HISS predicts that a C-site vacancy in 4H-SiC [P6₃mc] (quasi-cubic C site, spin moment 0 μB in charge state 0 and 1 μB in charge state -1) (remark: one charge is never the lowest (negative U); the carrier changes its orbital on the way; from an extrapolated curve; such barriers missed their lab check, and real ones can be far lower) has a classical capture barrier from the configuration-coordinate curves (electron capture at charge 0) of 0.00 eV.

r2SCAN meta-GGA predicts that an interstitial Ge atom in Si-I (net spin moment: 0 μB for charge +2, 1 μB for charge +1) (remark: one charge is never the lowest (negative U); such barriers missed their lab check, and real ones can be far lower) has a classical capture barrier from the configuration-coordinate curves (hole capture at charge +1) of 0.08 eV.

HSE06 hybrid DFT gives an interstitial Co atom in monoclinic HfO₂ (net spin moment: 1 μB for charge +2, 2 μB for charge +1) (remark: a lower electronic state was found; the host also self-traps holes; such barriers missed their lab check, and real ones can be far lower) a classical capture barrier from the configuration-coordinate curves (hole capture at charge +1) of 0.63 eV and a Marcus capture barrier (hole capture at charge +1) of 0.57 eV.

HSE06 hybrid DFT predicts that Sn substituting for Ga next to a Ga-site vacancy in wurtzite GaN (net spin moment: 1 μB for charge -1, 0 μB for charge -2) (remark: the carrier changes its orbital on the way; such barriers missed their lab check, and real ones can be far lower) has a classical capture barrier from the configuration-coordinate curves (electron capture at charge -1) of 0.15 eV, a Marcus capture barrier (electron capture at charge -1) of 0.20 eV and a Marcus capture barrier (hole capture at charge -2) of 0.71 eV.

DD-r²SCAN predicts that interstitial Ag in beta-Si3N4 [P63/m] (net spin 0 μB at charge +1 and 1 μB at charge 0) (remark: from an extrapolated curve; such barriers missed their lab check, and real ones can be far lower) has a classical capture barrier from the configuration-coordinate curves (electron capture at charge +1) of 0.33 eV.

r2SCAN meta-GGA gives W substituting for Ga in beta-Ga₂O₃ (Ga site with 6 O ligands, mean bond length 2.00 Å, net spin moment 2 μB when the charge is +1 and 3 μB when it is 0) (remark: one charge would lose its carrier to a band; the host also self-traps holes; from an extrapolated curve; such barriers missed their lab check, and real ones can be far lower) a classical capture barrier from the configuration-coordinate curves (hole capture at charge 0) of 1.68 eV and a Marcus capture barrier (hole capture at charge 0) of 1.84 eV.

HSE06 hybrid DFT predicts that S substituting for O next to an O-site vacancy in alpha-quartz SiO₂ [P3₂21] (total spin moment of 1 μB in the +1 charge state and 0 μB in the 0 charge state, with a metastable structure in the 0 charge state) (remark: one charge is never the lowest (negative U); such barriers missed their lab check, and real ones can be far lower) has a classical capture barrier from the configuration-coordinate curves (electron capture at charge +1) of 0.44 eV, a Marcus capture barrier (electron capture at charge +1) of 0.40 eV and a Marcus capture barrier (hole capture at charge 0) of 2.00 eV.

DD-r²SCAN gives Pt on Ga's site in InGaZnO4 [P2/m] (with its cations ordered, net spin 1 μB at charge 0 and 0 μB at charge -1) (remark: such barriers missed their lab check, and real ones can be far lower) a classical capture barrier from the configuration-coordinate curves (electron capture at charge 0) of 0.00 eV, a Marcus capture barrier (electron capture at charge 0) of 0.00 eV and a Marcus capture barrier (hole capture at charge -1) of 0.56 eV.